Computed values

## AuSc₄N₃ (gold scandium nitride) (space group P6₃/mmc)
r2SCAN meta-GGA results
logarithmic derivative of the magnetic moment with respect to volume: -0.14
K: 161 GPa

## Ti2VCoIr2Al2 (space group P-4m2)
r2SCAN meta-GGA results
logarithmic derivative of the magnetic moment with respect to volume: 0.64
K: 200 GPa